First-principles data

H/Si(001)-(2×1), H-covered everywhere but the reaction site, reaction SnH4(g) → SnH3* + H* (dissociative adsorption) at neighbouring atoms of two dimers in one row (bare Si and bare Si), 2.36 nm² cell | r2SCAN+rVV10 | Sn–Si distance for the bond formed in the reaction, in the product: 2.57 Å | H–Si distance for the bond formed in the reaction, in the product: 1.49 Å